Computed values

Q: What does ωB97M-V//ωB97X-D3(BJ) give for Mo(PF₃)₃⁻(g) → Mo(PF₃)₂⁻(g) + PF₃(g) (remark: not checked against measurements)?
A: The energy of dissociation at 0 K is 2.53 eV.